Simulation summary

Ga8N5P3 in P3m1, No. 156 was studied in HISS, where its volume equals 14 Å³ per atom.
BaB2GeO6 in R-3, No. 148 (+1.5% [0001] uniaxial strain, lateral dimensions fixed) was studied in DFT-LDA, where its theoretical band gap equals 4.1 eV.